DFT results

| Formula | Symmetry | System | Method | γ_surf [J/m^2] |
|---|---|---|---|---|
| Co5Fe2Si | Pbam | (100) face, 4.8 Å thick layer | r²SCAN | 2.5 |